With r²SCAN+rVV10, we obtain for Pm-3m SrZrO3(100)/Fd-3m C(100) a shortest distance across of 1.39 Å.
Calculations on R-3m Bi(01-12)/P212121 As2O5(110) with r²SCAN+rVV10 yield a shortest distance across of 2.16 Å and an interface dipole of -1.87 eV.
With r²SCAN+rVV10, we obtain for Fm-3m PbS(100)/Fd-3m C(111) a shortest distance across of 1.85 Å.
With r²SCAN+rVV10, we obtain for I4/mcm Ta2B(101) on F-43m BAs(110) a shortest distance across of 1.81 Å and an interface dipole of -1.19 eV.